First-principles data

When PbRbI2Br (space group P4/mmm) (at 1 GPa) is calculated with GGA-PBE, the average electron effective mass is 0.16 m_e.
When ScGaAl6N8 (space group Pm) is calculated with GGA-PBEsol, the average electron effective mass is 0.30 m_e.
When ZrHfO4 (space group Pc) (+1.6% uniaxial strain along [010]) is calculated with GGA-PBEsol (remark: doubtful), the average electron effective mass is 1.87 m_e.
We ran PBE+D3(BJ) on AlB5N6 (space group P-62m) (at 0.5 GPa) and found that its average electron effective mass is 0.97 m_e.
We ran GGA-PBE on BiAg6SbSe6 (space group R3) (+3% shear strain between [11-20] and [1-100]) (remark: doubtful) and found that its average electron effective mass is 0.39 m_e.
When SnSi3C4 (space group Pmm2) is calculated with GGA-PBEsol, the average electron effective mass is 0.29 m_e.
When MgZn6Se7 (space group R3m) (+1.6% biaxial strain in the (0001) plane, other dimensions held) is calculated with GGA-PBE, the average electron effective mass is 0.09 m_e.
When BiLiI4 (space group C2/m) is calculated with PBE+D3(BJ), the average electron effective mass is 0.41 m_e.
We ran PBE+D3 on chalcopyrite InLiTe2 (space group I-42d) and found that its average electron effective mass is 0.20 m_e.
When TaLaPb2O6 (space group C2/m) is calculated with LDA, the average electron effective mass is 0.36 m_e.
We ran GGA-PBE on a two-dimensional crystal of In2Bi2SeTe5 (remark: doubtful) and found that its average electron effective mass is 0.31 m_e.
We ran PBEsol+D3(BJ) on AsI3 (space group R-3) (+1.6% uniaxial strain along [1-100], other dimensions held) and found that its average electron effective mass is 0.76 m_e.
We ran GLLB-SC on Al2In2S3Se (space group Pm) (remark: doubtful) and found that its average electron effective mass is 0.43 m_e.
When BeBrCl (space group Ima2) (+1% uniaxial strain along [001]) is calculated with LDA, the average electron effective mass is 0.32 m_e.
When HgSO4 (space group F-43m) is calculated with PBEsol+U, the average electron effective mass is 0.45 m_e.
When Pb2HfTiO6 (space group P4mm) is calculated with GGA-PBE (remark: doubtful), the average electron effective mass is 0.88 m_e.